aluminum antimonate [P-421m, No. 113] by G₀W₀@r²SCAN → calculated minimum direct gap minus fundamental gap from G0W0, excluding exciton binding 0.00 eV